Calculated properties

1. diffusion of the pair of substitutional S and a vacancy on Al sites along the (101)[010] symmetric tilt grain boundary in θ-CuAl2: RPBE (remark: not checked against measurements; a lower structure of the clean boundary exists) ΔE_seg (reference: same defect in bulk CuAl2, negative = segregation favored) -0.50 eV